Hf2ZrSiO8 [Cm, no. 8] | PET-OMAD-S (machine-learned potential) | volume: 12.3 Å³ per atom
In2Ga2AlP5 [R3m, no. 160] | r2SCAN meta-GGA | volume: 22.4 Å³ per atom
LiBi [P4/mmm, no. 123], at 4 GPa | DFT (PBEsol) | change in volume: -8.424 %
La2CoZrO6 [Fm-3m, no. 225] | MACE-MPA-0 (machine-learned potential) (remark: not the ground state) | volume: 13.3 Å³ per atom
CoNi2Si6 [I4/mmm, no. 139], -1% biaxial strain in the (110) plane | GFN1-xTB (tight binding) (remark: doubtful: it relaxed to a cell whose proportions differ from the given one's by over 8%) | energy relative to the unstrained cell: 0.788 meV/atom | mean in-plane stress, positive in tension: -0.820 GPa
Mn3Zn2In [P4/mmm, no. 123] | PET-OMat-S (machine-learned potential) | lowest optical phonon at the zone centre (negative if imaginary): 84.85 cm⁻¹
BiSbSeTe2, sheet, +3.2% uniaxial strain in its plane, at right angles to a shortest lattice vector, other dimensions held | DFT (PBE) | mean electron mass: 0.09 electron masses
LiAgIn2Se4 [I-4, no. 82] | PBE0@PBE | calculated smallest direct gap: 2.377 eV